Simulation summary

| formula | system | method | remark | result |
|---|---|---|---|---|
| (100) face of silicon, 2×1 reconstructed and covered with one hydrogen per dimer atom, after gaining 2.5 HF units per square nanometer | recoil ejection of H from the surface, H coordinated to 1 Si of the surface, topmost atom 0.31 Å higher, H kicked straight out along the normal, lateral cell area 1.18 nm², 0 K | r²SCAN molecular dynamics | this method missed its lab check on differences between elements' cohesive energies | recoil energy threshold 3.61 eV; ratio of threshold recoil energy to frozen-atom removal energy 1.03 |
| initially bare Ge(100), with buckled dimers (p(2×2)), then modified (added O: 18.8 per nm²) | recoil ejection of GeO from the surface, kick along the outward normal to the group GeO as a whole with ligands that it shared with its neighbours, which has 3 Ge-O and 1 O-Ge bonds to the surface and whose Ge lies 1.11 Å below the highest atom, 1.28 nm² cell at 0 K | r²SCAN molecular dynamics | this method missed its lab check on differences between elements' cohesive energies; the threshold for a recoil of one of its atoms alone could be quite different | threshold recoil energy for ejection of Ge as GeO₂ 17.7 eV |
| clean Ru(0001) surface after addition of 1.3 Cl/nm² | recoil ejection of RuCl from the surface, kick along the outward normal to the group fragment of 1 Ru and 1 Cl as a whole with ligands that it shared with its neighbours, which has 9 Ru-Ru and 2 Cl-Ru bonds to the surface and whose Ru lies 1.95 Å below the highest atom, 0.76 nm² cell at 0 K | r²SCAN molecular dynamics | this method missed its lab check on differences between elements' cohesive energies; the threshold for a recoil of one of its atoms alone could be quite different | recoil energy threshold 8.61 eV; ratio of threshold recoil energy to frozen-atom removal energy 1.00 |
| reconstructed amorphous SiO₂ with free OH after addition of HCl at 2.8 per nm² | recoil ejection of HCl from the surface, 1.45 nm² cell at 0 K, HCl (no covalent bonds to the surface, Cl 1.35 Å under the highest atom) kicked as a whole along the outward normal | r²SCAN molecular dynamics | not checked against measurements; a learned potential made the glass | recoil energy threshold 0.693 eV; ratio of threshold recoil energy to frozen-atom removal energy 0.97 |
| clean Al(110) surface after addition of 6.7 Cl/nm² | recoil ejection of Al from the surface, Al kicked along the outward surface normal, bonded to the surface by 7 Al-Al and 2 Al-Cl bonds, 2.08 Å beneath the topmost atom, 0.90 nm² supercell, T = 0 K | r²SCAN molecular dynamics | this method missed its lab check on differences between elements' cohesive energies; it passes close to another atom | threshold recoil energy for ejection of Al as AlCl₂ 8.01 eV |
| clean (110) face of rutile TiO₂ | recoil ejection of Ti from the surface, outward normal impulse on the titanium atom, bound to the surface via 5 oxygen neighbors and recessed 1.44 Å from the highest atom, 1.15 nm² simulation cell at 0 K | r²SCAN molecular dynamics | not checked against measurements; the free atom's calculated spin isn't the real one's | recoil energy threshold 26.6 eV; ratio of threshold recoil energy to frozen-atom removal energy 1.27 |
| initially bare W(110), then modified (added O: 4.7 per nm²) | recoil ejection of WO2 from the surface, kick along the outward normal to the group WO2 as a whole with ligands that it shared with its neighbours, which has 10 W-W and 4 O-W bonds to the surface and whose W lies 1.15 Å below the highest atom, 0.85 nm² cell at 0 K | r²SCAN molecular dynamics | this method missed its lab check on differences between elements' cohesive energies; the threshold for a recoil of one of its atoms alone could be quite different | threshold recoil energy (at which the W leaves as W) 13.7 eV |